{"compound": "Li2NiSi (lithium nickel silicide)", "space_group": "F-43m, #216", "method": "the learned potential PET-OMATPES, at its own relaxed structure and not DFT's", "V0 (MLIP-relaxed structure) [Å³ per atom]": 11.24, "E_f (MLIP energies, MLIP-relaxed geometries) [eV/atom]": -0.360, "machine-learned force field energy above the hull of competing phases at MLFF-optimised geometries [meV atom⁻¹]": 31}
{"compound": "Zr16Pt6Si7 (zirconium platinum silicide)", "space_group": "Fm-3m, #225", "method": "the learned potential PET-MAD, at its own relaxed structure and not DFT's", "V0 (MLIP-relaxed structure) [Å³ per atom]": 19.80, "E_f (MLIP energies, MLIP-relaxed geometries) [eV/atom]": -0.669, "machine-learned force field energy above the hull of competing phases at MLFF-optimised geometries [meV atom⁻¹]": 387}
{"compound": "Gd7SbTe6I6", "space_group": "R-3, #148", "method": "the learned potential PET-OMATPES, at its own relaxed structure and not DFT's", "V0 (MLIP-relaxed structure) [Å³ per atom]": 39.69, "E_f (MLIP energies, MLIP-relaxed geometries) [eV/atom]": -1.516, "machine-learned force field energy above the hull of competing phases at MLFF-optimised geometries [meV atom⁻¹]": 120}
{"compound": "U3Ni12Pd8B6", "space_group": "Fm-3m", "method": "the learned potential PET-OMATPES, at its own relaxed structure and not DFT's", "V0 (MLIP-relaxed structure) [Å³ per atom]": 12.18, "E_f (MLIP energies, MLIP-relaxed geometries) [eV/atom]": -0.273, "machine-learned force field energy above the hull of competing phases at MLFF-optimised geometries [meV atom⁻¹]": 169}